First-principles data

one-shot HSE06 on r2SCAN+rVV10 orbitals and geometries gives a slab model of the orthorhombic Pca21 HfO$_{2}$ (111) surface (free-standing, 6 cation layers) (P ∥ c, 1 × (OH⁻ at +P, H⁺ at −P), 2 La_Hf + 1 V_O per 45 Å² cell, dopants mid-film) (remark: not checked against measurements) a solution energy (taking up hexagonal La2O3 and giving off monoclinic HfO2) of 0.362 eV per La.
r2SCAN+rVV10 predicts that a free-standing (111) film of 6 cation layers cut from polar orthorhombic (Pca21) Hf0.5Zr0.5O2 (polar axis c, Hf and Zr in alternate planes, with 1 × (OH⁻ added on the positive face and H⁺ added on the negative face), doped with 2 La for Hf and 1 O vacancy per 45 Å² cell, dopants in the middle layers) (remark: not checked against measurements; the doped film is only metastable) has a solution energy (taking up hexagonal La2O3 and giving off monoclinic HfO2) of 0.360 eV per La.
LDA on r2SCAN+rVV10 geometries gives a free-standing (010) film of 6 cation layers cut from polar orthorhombic (Pca21) ZrO2 (polar axis c, 2×1 cell, bare, doped with 1 La for Zr and 1 interstitial H per 54 Å² cell, dopants in the outermost cation layer) (remark: not checked against measurements) a solution energy (taking up hexagonal La2O3 and H2O and giving off monoclinic ZrO2) of -2.209 eV per La and a change on doping in the vacuum-level step (face near the dopants minus far face) of -1.64 eV.
r2SCAN on r2SCAN+rVV10 geometries gives a suspended 6-cation-layer-thick TiO$_{2}$ membrane cut parallel to the (101) plane of anatase (I41/amd) (2×1 cell, bare faces, 1 lanthanum in place of titanium and 1 fluorine in place of oxygen per 39 Å² cell, dopants in the second cation layer) (remark: not checked against measurements) a solution energy (taking up hexagonal La2O3 and HF and giving off rutile TiO2 and H2O) of 0.664 eV per La and a change on doping in the vacuum-level step (face near the dopants minus far face) of -0.65 eV.